hexagonal Ge3Sc10Te3 in P-62m, #189, face: (0 0 1), rich: Ge
functional: r2SCAN+rVV10
γ_(001) (most stable termination, Ge-rich limit): 0.55 J m⁻²
WF of the (001) termination with the lowest surface energy at the Ge-rich chemical potential limit: 3.46 eV